Cd<sub>3</sub>ZnSe<sub>2</sub>Te<sub>2</sub> in P3m1, trigonal | r2SCAN | electron band mass 0.10 m₀
CaLa<sub>2</sub>SnC in P4/mmm, tetragonal | HSE12s | atomic volume 27.5 Å³ per atom
Ti<sub>4</sub>RuAg in P4/mmm, tetragonal | HSE06 | calculated band gap E<sub>g</sub> 0.00 eV
Mg<sub>2</sub>TaIn in P4/mmm, tetragonal | r2SCAN | atomic volume 19.4 Å³ per atom
BaRuF<sub>6</sub> in R-3m, rhombohedral | revTPSS (remark: doubtful: it includes the strain energy of another functional's geometry) | ΔE<sub>f</sub> -2.57 eV atom⁻¹
rutile GeO2 in P42/mnm, -2.25% biaxial strain in the (110) plane | HSE06 | calculated E<sub>g</sub> (direct) 4.364 eV [expt.: unstrained GeO2 (rutile, P42/mnm): band gap = 4.68 eV]
HfRuFeAl in F-43m, cubic | optB86b-vdW | calculated band gap E<sub>g</sub> 0.00 eV
ScAgSe<sub>2</sub> in P3m1, trigonal | r2SCAN | atomic volume 23.9 Å³ per atom
BaS<sub>2</sub> in I4/mcm, tetragonal, +1% biaxial strain parallel to (001) | DD-r2SCANH | calculated E<sub>g</sub> (direct) 3.308 eV
rhombohedral BiFeO<sub>3</sub> in R3c, rhombohedral, -2% biaxial strain parallel to (0001) | MACE-MPA-0 (machine-learned potential) | strain-induced change in total energy 9.555 meV/atom | avg. in-plane stress (+ = tension) -5.877 GPa
CsIrTe2 in P-3m1 | PBEsol (remark: doubtful) | low-frequency dielectric constant 14.8
BaFe2PAs in I4mm, +0.75% uniaxial strain along [100] | r2SCAN+rVV10 | DOS near E<sub>F</sub> (about ±0.2 eV) 0.548 states/eV per atom | strain-induced change in total energy 0.457 meV/atom | uniaxial stress (+ tensile, − compressive) 1.081 GPa